Calculated properties

We ran r2SCAN on Ru3Hf2Zr (P4/mmm, #123) (on the lattice of ZrTi2Ru3) and found that its room-temperature resistivity is 4.6 micro-ohm cm. We ran AM05 on L12 Pd3Sn (Pm-3m) (+3.6% biaxial strain in the (001) plane) and found that its lowest zone-center optical phonon frequency (negative if imaginary) is 83.48 cm-1. When Ti2CSn (R-3m) is calculated with HSE06, the volume is 14.8 Å³ per atom. We ran PET-OMAD-S (machine-learned potential) on AuSr2Sb (Amm2, #38) and found that its lowest zone-center optical phonon frequency (negative if imaginary) is 56.61 cm-1.